Simulation summary

In2SiH2Te2 (Imm2) by r2SCAN => crystallographic density D_x 4.46 g/cm^3, decomposition energy ΔE_d (compound minus competing phases) 79 meV per atom, atomisation energy per atom 2.86 eV atom⁻¹
BiNi9 (P4/mmm, tetragonal) by r2SCAN => crystallographic density D_x 9.23 g/cm^3, decomposition energy ΔE_d (compound minus competing phases) 33 meV per atom, atomisation energy per atom 4.38 eV atom⁻¹, density of states at the Fermi level 1.17 per eV per atom
C2NZr3 (P6_3/mmc, hexagonal) by r2SCAN => crystallographic density D_x 6.66 g/cm^3, decomposition energy ΔE_d (compound minus competing phases) 115 meV per atom, atomisation energy per atom 7.43 eV atom⁻¹, density of states at the Fermi level 0.19 per eV per atom
Ni7O24P6Tl4 (Cm, monoclinic) by r2SCAN+U => crystallographic density D_x 5.96 g/cm^3, decomposition energy ΔE_d (compound minus competing phases) 5 meV per atom
Cl4CoNa2 (Fd-3m, cubic) by r2SCAN+U => crystallographic density D_x 2.49 g/cm^3, decomposition energy ΔE_d (compound minus competing phases) 23 meV per atom
LiMgRuSn (F-43m, cubic) by r2SCAN => crystallographic density D_x 6.45 g/cm^3, atomisation energy per atom 3.47 eV atom⁻¹, density of states at the Fermi level 0.45 per eV per atom
CdCsSmTe3 (Cmcm, orthorhombic) by PBE => crystallographic density D_x 5.37 g/cm^3, decomposition energy ΔE_d (compound minus competing phases) -17 meV per atom [expt.: density = 5.689 g/cm³ (orthorhombic, X-ray density)]
LuO3V (Pnma, orthorhombic) by r2SCAN+rVV10 => crystallographic density D_x 8.43 g/cm^3, atomisation energy per atom 6.95 eV atom⁻¹
Cs2CuSb (Cmcm, orthorhombic) by r2SCAN => crystallographic density D_x 4.61 g/cm^3, decomposition energy ΔE_d (compound minus competing phases) 25 meV per atom, atomisation energy per atom 2.37 eV atom⁻¹
AlCa2Ir3 (P6_3/mmc, hexagonal) by r2SCAN => crystallographic density D_x 10.67 g/cm^3, decomposition energy ΔE_d (compound minus competing phases) -1 meV per atom, atomisation energy per atom 5.50 eV atom⁻¹, density of states at the Fermi level 0.54 per eV per atom
2H-NiO3Sr by r2SCAN => crystallographic density D_x 5.44 g/cm^3, decomposition energy ΔE_d (compound minus competing phases) 17 meV per atom, atomisation energy per atom 4.93 eV atom⁻¹
NaGaTeO5 (P-1) by r2SCAN => crystallographic density D_x 4.81 g/cm^3, decomposition energy ΔE_d (compound minus competing phases) 45 meV per atom, atomisation energy per atom 4.14 eV atom⁻¹
NbO6SrTa2 (Immm, orthorhombic) by r2SCAN => crystallographic density D_x 8.47 g/cm^3, decomposition energy ΔE_d (compound minus competing phases) 65 meV per atom, atomisation energy per atom 7.02 eV atom⁻¹, density of states at the Fermi level 0.05 per eV per atom
ClH4I3O2 (Pm, monoclinic) by r2SCAN+D4 => crystallographic density D_x 3.16 g/cm^3, decomposition energy ΔE_d (compound minus competing phases) 75 meV per atom
CsO3P (Pnma, orthorhombic) by PBE => crystallographic density D_x 3.37 g/cm^3, decomposition energy ΔE_d (compound minus competing phases) -143 meV per atom, atomisation energy per atom 4.96 eV atom⁻¹
AgSTl (P6_3/mmc, hexagonal) by r2SCAN => crystallographic density D_x 7.80 g/cm^3, decomposition energy ΔE_d (compound minus competing phases) 16 meV per atom, atomisation energy per atom 2.92 eV atom⁻¹